Computed values

InAl2P3 (No. 31) | PET-OMAD-S (machine-learned potential) | bulk modulus 76 GPa
Ta3ZrW2 (P4/mmm) | HSE12 | bulk modulus 198 GPa
Ge2Bi2S5 (No. 160) | rVV10 | bulk modulus 36 GPa
In2GaBP3Sb (Amm2) | PBEsol | bulk modulus 75 GPa
NaAlP2Se3S3 (No. 1) | vdW-DF2 | bulk modulus 24 GPa
InGaB2N4 (I-42m) | PET-OMat-S (machine-learned potential) | bulk modulus 218 GPa
Sr2AgAuO4 (No. 12) | MACE-MPA-0+D3(BJ) (machine-learned potential) | bulk modulus 82 GPa
Al2IClBr4 (P1) | PET-OMat-S+D3(BJ) (machine-learned potential) | bulk modulus 17 GPa
YScGe2 (No. 38) | SevenNet-0 (machine-learned potential) | bulk modulus 83 GPa
SiGe (No. 187) | PET-OMAD-S (machine-learned potential) | bulk modulus 75 GPa
Nb3W2 (No. 166) | PET-OMAD-S (machine-learned potential) | bulk modulus 197 GPa
RbCdYBr6 (No. 149) | PBEsol | bulk modulus 12 GPa
Ti2WIn (P4/mmm) | PET-OMat-S (machine-learned potential) | bulk modulus 131 GPa
Al2B3N4P (No. 44) | PBEsol | bulk modulus 237 GPa
La2Cu2Sn (No. 65) | PET-OMat-S (machine-learned potential) | bulk modulus 58 GPa
HgZn5Te6 (C222) | PBEsol | bulk modulus 49 GPa
KLi2VSe4 (No. 121) | PBEsol | bulk modulus 25 GPa
Nb3TeSe8 (C2/m) | rVV10 | bulk modulus 41 GPa
WZn2Ga (P4/mmm) | PET-OMat-S (machine-learned potential) | bulk modulus 140 GPa
Cu3InC (No. 221) | HSE06 | bulk modulus 121 GPa
Sc6ZnGeN8 (No. 111) | PET-OMAD-S (machine-learned potential) | bulk modulus 144 GPa
In2Bi3SbTe2 (No. 1) | PET-OMat-S (machine-learned potential) | bulk modulus 21 GPa
PbVAsO6 (P312) | PET-OMat-S (machine-learned potential) | bulk modulus 107 GPa
CdZn7S6Se2 (No. 156) | PBEsol | bulk modulus 72 GPa
Y2OsAgC (No. 123) | HISS | bulk modulus 129 GPa
Cd3Te2Cl2 (No. 199) | PBEsol | bulk modulus 15 GPa
Pd2InF8 (No. 12) | PET-MAD-S 1.6 (machine-learned potential) | bulk modulus 50 GPa
Cd5ZnS4Se2 (No. 25) | SevenNet-0 (machine-learned potential) | bulk modulus 51 GPa
HgZn3S2Se2 (No. 35) | HISS | bulk modulus 71 GPa
Sn3Se4 (No. 55) | PET-MAD-S 1.6 (machine-learned potential) (remark: doubtful: it relaxed to a cell whose proportions differ from the given one's by over 8%) | bulk modulus 22 GPa
V5Pt (Cmmm) | PET-OMat-S (machine-learned potential) | bulk modulus 200 GPa
Al3As3Si3SeS2 (No. 157) | rVV10 | bulk modulus 35 GPa